Computed values

With HSE06, we obtain for interstitial O atom in the vicinity of the a-ZrO2/a-Al2O3 interface (0.2 Å inside amorphous Al2O3 from interface 2, 1×Al + 1×O + 2×Zr bonding in charge state 0, 1×Al + 2×Zr in charge state -2) (remark: one site in one model; a metastable level; not converged with the cell's size; this method missed its lab check; includes rebonding) an optical (vertical) transition level ε_opt(-1→-2) with respect to the valence band maximum of amorphous ZrO2 of 3.79 eV, an E_rel (q: -1 → -2, after the vertical transition) of 2.03 eV, an optical (vertical) transition level ε_opt(-2→-1) with respect to the valence band maximum of amorphous ZrO2 of 0.11 eV, an E_rel (q: -2 → -1, after the vertical transition) of 1.65 eV and a ΔQ (-1/-2) of 9.5 amu^½ Å.